First-principles data

We ran HSE06 + transition-state theory with r²SCAN prefactors on H_i defect in amorphous Ga-Zn oxide, cation ratio Ga:Zn = 1:2 (sample average) (remark: a learned potential made the glass; the activation energy is too high, to judge by measurements) and found that its log10 of the defect's diffusivity in cm²/s (charge +1, at 100 °C) is -18.8 and its log10 of the defect's diffusivity in cm²/s (charge +1, at 200 °C) is -15.2.